DFT results

CrSr$_2$N$_3$ (P-1, no. 2), (001) surface plane, d$_{slab}$ = 12.1 Å by r2SCAN => ionization energy 3.32 eV
VSnS4 (Imma), (110) surface, 4.9 Å film by HSEsol (remark: doubtful) => ionization energy 6.36 eV
AgNa$_4$I$_5$ (R-3m, no. 166), (11-20) surface plane, d$_{slab}$ = 6.7 Å by HSE06 => ionization energy 5.67 eV
EuCl$_2$ (Pnma, no. 62), (010) surface plane, d$_{slab}$ = 8.8 Å by HSE06 => ionization energy 5.50 eV
InGa3P2As2 (Cm), (010) surface, 4.0 Å film by r2SCAN => ionization energy 5.59 eV
ordered Ga$_{0.6}$Al$_{0.4}$P$_{0.8}$Sb$_{0.2}$ (Cm, no. 8), (010) surface plane, d$_{slab}$ = 7.9 Å by r2SCAN (remark: doubtful: the cell isn't fully relaxed) => ionization energy 5.52 eV
ScSe2, (001) film, about 10 Å thick, with S for the outermost Se by PBEsol => ionization energy 5.50 eV
InHg$_2$CsSe$_4$ (I222, no. 23), (010) surface plane, d$_{slab}$ = 12.6 Å by WC => ionization energy 5.59 eV
BaAsF (C2/m, no. 12), (010) surface plane, d$_{slab}$ = 6.7 Å by PBEsol => ionization energy 2.70 eV
MgCaGe (Pnma, no. 62), (001) surface plane, d$_{slab}$ = 16.6 Å by HSE06 => ionization energy 2.67 eV
Ga$_2$InN$_2$As (P3m1, no. 156), (11-20) surface plane, d$_{slab}$ = 5.3 Å by HSE06 => ionization energy 5.39 eV
ordered Mg$_{0.5}$Cd$_{0.5}$S$_{0.5}$Se$_{0.5}$ (Pmc2$_1$, no. 26), (010) surface plane, d$_{slab}$ = 14.4 Å by PBEsol+D3 => ionization energy 6.02 eV
IrCs$_2$OCl$_5$ (Cmcm, no. 63), (001) surface plane, d$_{slab}$ = 8.6 Å by LDA => ionization energy 5.96 eV
ordered MgS$_{0.5}$Se$_{0.5}$ (Pmmn, no. 59), (010) surface plane, d$_{slab}$ = 10.6 Å by PBEsol => ionization energy 5.10 eV
CdAg$_2$SiSeTe$_3$ (Cm, no. 8), (010) surface plane, d$_{slab}$ = 17.5 Å by PBEsol => ionization energy 5.16 eV
TlAlPo2 (I4/mcm), (101) surface, 10.7 Å film by LDA => ionization energy 4.66 eV
ordered Cd$_{0.2}$Zn$_{0.8}$S$_{0.6}$Te$_{0.4}$ (Imm2, no. 44), (010) surface plane, d$_{slab}$ = 8.1 Å by r2SCAN => ionization energy 5.09 eV
Zn$_2$CdSe$_3$ (P31m, no. 157), (10-10) surface plane, d$_{slab}$ = 18.4 Å by r2SCAN => ionization energy 5.87 eV
Hg$_3$STe$_2$ (Cmc2$_1$, no. 36), (100) surface plane, d$_{slab}$ = 20.0 Å by HSE03 => ionization energy 5.35 eV
Ti$_2$O$_3$, slab model of the (11-20) surface, thickness ≈ 8 Å by HSEsol => ionization energy 3.97 eV
LuCa$_2$SbO$_6$ (R-3, no. 148), (11-20) surface plane, d$_{slab}$ = 8.6 Å by HSE06 => ionization energy 6.68 eV
KBH4 (P42/nmc), (001) surface, 16.3 Å film by HISS => ionization energy 8.11 eV
Bi$_2$Ba$_2$S$_5$ (C2/m, no. 12), (100) surface plane, d$_{slab}$ = 11.8 Å by SOGGA => ionization energy 3.77 eV
ordered Sn$_{0.5}$Ge$_{0.25}$Si$_{0.25}$ (I-42d, no. 122), (110) surface plane, 8.6 Å layer with hydrogen surface passivation by PBEsol => ionization energy 4.51 eV
Cs2SnBrI3 (Immm), (100) surface, 11.5 Å film by r2SCAN => ionization energy 4.72 eV
SnTi$_2$Ca$_2$O$_8$ (C2/m, no. 12), (110) surface plane, d$_{slab}$ = 10.5 Å by vdW-DF2 => ionization energy 6.54 eV
ordered Hf$_{0.5}$Zr$_{0.5}$S$_{1.5}$Se$_{0.5}$ (C2/m, no. 12), isolated sheet, 1L nanosheet by HSEsol => ionization energy 6.69 eV
Cd$_6$S$_2$Se$_3$Te (P31m, no. 157), (10-10) surface plane, d$_{slab}$ = 19.3 Å by LDA => ionization energy 5.90 eV
Tl2Cu2GeTe4 (Fmm2), (110) surface, 12.4 Å film by HSE06 => ionization energy 5.45 eV
ordered In$_{0.5}$Al$_{0.5}$Sb (P-4m2, no. 115), (100) surface plane, d$_{slab}$ = 20.2 Å by HSE06 => ionization energy 4.97 eV
ordered PbS$_{0.2}$Se$_{0.6}$Te$_{0.2}$ (Cm, no. 8), (010) surface plane, d$_{slab}$ = 4.3 Å by r2SCAN => ionization energy 4.87 eV
ordered InP$_{0.5}$As$_{0.5}$ (Pmn2$_1$, no. 31), (100) surface plane, d$_{slab}$ = 10.6 Å by PBEsol => ionization energy 5.01 eV